Calculated properties

We ran DFT-r2SCAN on A15 Nb3Ir and found that its relative increase in electrical resistivity with temperature at 300 K is 0.37 % per K, its ρ(77 K) is 4.3 uOhm cm, its 300 K resistivity of a 8 nm line along the most conductive of the three axes is 43 uOhm cm, its current-weighted carrier mean free path ℓ (300 K) is 5.4 nm, its Drude scattering time τ at 300 K is 9.4 fs and its κe (Wiedemann–Franz, 300 K) is 24 W/(m·K).
We ran r²SCAN+rVV10 on rhombohedral CdS (No. 160) (at 300 K) and found that its frequency at 50% cumulative lattice thermal conductivity for 100 nm grains is 50 cm-1 and its frequency at 90% cumulative lattice thermal conductivity for 100 nm grains is 111 cm-1.
We ran HSE06+SOC on holes in Ca5Si2N6 (C2/c) and found that its Seebeck coefficient (1e+18 cm⁻³ doping, 900 K) is 701 μV K⁻¹, its Seebeck coefficient (1e+19 cm⁻³ doping, 900 K) is 503 μV K⁻¹, its Seebeck coefficient (1e+20 cm⁻³ doping, 900 K) is 307 μV K⁻¹ and its Seebeck coefficient (1e+21 cm⁻³ doping, 900 K) is 128 μV K⁻¹.
When Ag2S (Cmcm) is calculated with r²SCAN+SOC, the 900 K thermoelectric power (TEP) without doping is -328 μV K⁻¹.
We ran DFT-r2SCAN on Hf(P2S6)2 (I41/a) (at 300 K) and found that its third- to second-order force ratio F3/F2 in percent at classical thermal displacements is 16, its percent of heat-carrying phonon scattering due to four-phonon processes is 30 and its Wigner coherence term as a percentage of total κL is 34.
When monoclinic RbBiSiS4 (No. 14) is calculated with r²SCAN+SOC, the ni at 900 K is 4.9e+15 cm^-3.
We ran DFT-r2SCAN on triclinic KNaS2O7 (No. 2) and found that its static dielectric constant κ is 6.0.
We ran PBEsol+SOC on Ni2AuGe4 (R-3m) and found that its plasma frequency ωp is 5.7 eV, its vF,rms is 0.75 ×10⁶ m/s, its total DOS at the Fermi level (both spins) is 0.35 per eV per atom, its λe-ph is 0.39, its λtr is 0.40 and its phonon energy at which the cumulative transport electron-phonon coupling reaches half its total is 13 meV.